Computed values

r2SCAN ΔSCF on r2SCAN+rVV10 geometries run on clean Cu(111) surface, surface Cu atom (bonded to H and 9 Cu; level with the adsorbate-free surface's top heavy atom; one of 3 alike) beside the adsorbed product of the step NMe2* → MeN=CH2* + H* (earlier: NMe2 is adsorbed alone), at a coverage of 1.14/nm² (remark: its lab check passed, but had no case like this; the product may have lower forms) finished: Cu 2p3/2 core-level binding energy (CLBE, Fermi-level reference, aligned to one measured peak) = 932.73 eV, Cu 2p3/2 chemical shift referenced to the substrate's own Cu 2p3/2 line = -0.07 eV, initial-state component of the Cu 2p3/2 binding energy shift with respect to the substrate line = -0.14 eV, final-state component of the Cu 2p3/2 CLS (referenced to the substrate line) = 0.07 eV